Simulation summary

[PET-MAD] Pt₃Sc₂Si₅ (Ibam, #72), (101) face: MLIP molecular adsorption energy of H₂S (MLIP-relaxed structures) = -0.77 eV